Calculated properties

[r2SCAN+SOC] U2W (I4/mmm), (100) facet, film 6.8 angstroms in thickness: electronic density of states near the Fermi level (within about 0.2 eV) = 2.196 states/eV per atom